DFT results

With WC, we obtain for La2Sc4In3Ga3 in #139 (remark: doubtful: it includes the strain energy of another functional's geometry) an energy of mixing from LaSc2In3 and LaSc2Ga3 in the P4/mmm structure of 28.49 meV/atom.